compound & symmetry & functional & result \\
\hline
rhombohedral Li2 P1 Pd3 & R-3m & r²SCAN & wavelength (dip in reflectance) 660 nm; reflectance (dip in reflectance) 40 % \\
monoclinic P4 Pd7 Tb3 & C2/m & r²SCAN & mean interband ε2 from 800 to 2500 nm 26 \\
cubic Rh4 Sn13 U3 & Pm-3n & r²SCAN & formation energy -0.38 eV per atom \\
scheelite-type silver perrhenate & - & r²SCAN & electron effective mass 1.30 electron masses \\
tetragonal In1 Pd5 S1 & P4/mmm & r²SCAN & unscreened plasma energy of free electrons 3.20 eV; least unscreened plasma energy over polarisations 3.09 eV; plasmonic quality −ε1/ε2 at 633 nm 0.32; sunlight absorbed by an opaque piece 40 %; daylight through a 10 nm film 24 %; width of hyperbolic range 0.00 eV \\
orthorhombic Pd3 Pt1 Sn1 & Pnma & r²SCAN & reflectance (450 nm) 57 %; reflectance (550 nm) 63 %; reflectance (633 nm) 65 %; reflectance (650 nm) 65 % \\
Ti3PtZn2 & P4mm & r2SCAN + SOC & orbital moments (spins along c, Pt) 0.009 μB; orbital moments (spins along a, Pt) 0.006 μB \\
hexagonal Al3 Fe1 Pd2 Ti3 & P-62m & r²SCAN & electrons per atom (filled shells, Ti 3d) 2.9; band centre from the Fermi level (filled shells, Ti 3d) -2.08 eV; electrons per atom (filled shells, Fe 3d) 6.9; band centre from the Fermi level (filled shells, Fe 3d) -2.44 eV; electrons per atom (filled shells, Pd 4d) 9.3; band centre from the Fermi level (filled shells, Pd 4d) -4.03 eV \\
orthorhombic Mg5 Rh6 V1 & Cmmm & r²SCAN & states at the Fermi level 0.47 per eV per atom \\
Zr5Ru6Sn & Immm & r²SCAN & electrons per atom (filled shells, Sn 5p) 2.7; band centre from the Fermi level (filled shells, Sn 5p) -4.21 eV \\
La3Ni4Si4 & Immm & r²SCAN & states at the Fermi level per eV per atom of its element (La 5d) 0.84; states at the Fermi level per eV per atom of its element (La 4f) 0.084; states at the Fermi level per eV per atom of its element (Ni 3d) 0.71; states at the Fermi level per eV per atom of its element (Si 3p) 0.57 \\
Ca8InSn2 & C2/m & r²SCAN & mean Bader basin volume (Ca) 20.3 Å³; mean Bader basin volume (In) 76.3 Å³; mean Bader basin volume (Sn) 64.8 Å³ \\
monoclinic Cs3 Te6 Th2 Tl1 & C2/m & r2SCAN+rVV10 & electron density of states mass 1.3 m_e; effective density of conduction states at 300 K 3.7e+19 per cm³; distance to the next conduction band 0.30 eV; hole mass 1.1 m_e; hole density of states mass 1.3 m_e; effective density of valence states at 300 K 3.6e+19 per cm³ \\
CsCl-type iron rhodium & - & r²SCAN & nearest neighbours (Fe–Rh) 2.59 Å \\
hexagonal Al1 C2 P1 V4 & P-6m2 & r²SCAN & interband ε2 (3 eV) 15; interband ε2 (5 eV) 14 \\
orthorhombic Fr2 Mn1 Te2 & Ibam & r2SCAN+rVV10 shifted to the HSE06 gap & onset of direct absorption at 1 per μm 2.96 eV; calculated onset above band gap 0.25 eV; onset of direct absorption at 10 per μm 3.18 eV; direct absorption at 589 nm 0.00 per μm; efficiency of an ideal solar cell 0.5 μm thick by direct absorption 4.7 % \\
RbRh(SO4)2 & C2/m & r²SCAN & electron mass (along b) 0.74 m_e; electron mass (at 8° from a) 12 m_e \\
BaSm2CuO5 & Pnma & r2SCAN+U & electrons per atom (filled shells, O 2p) 5.0; band centre from the valence band top (filled shells, O 2p) -1.81 eV \\
YAuAl2 & Cmcm & r²SCAN & wavelength (dip in reflectance) 720 nm; reflectance (dip in reflectance) 53 % \\
monoclinic K1 Mn1 O8 W2 & C2/m & r2SCAN+U & magnetic moment 0.00 μB per atom \\
cubic Fe3 H22 Mg4 Yb4 & P-43m & HSE06 & calculated band gap 1.92 eV \\
orthorhombic Ba3 Po4 Sr1 & Cmmm & r2SCAN+rVV10 & distance to the next valence band 0.00 eV \\
YFeIrO6 & P-31c & r2SCAN+U & quadrupole coupling size (O) 5.67 MHz; highest NQR line (O) 1.64 MHz \\
orthorhombic La2 Rh3 Sn5 & Ibam & r²SCAN & mean field temperature 102 K; Curie Weiss temperature 101 K; magnon bandwidth 283 meV \\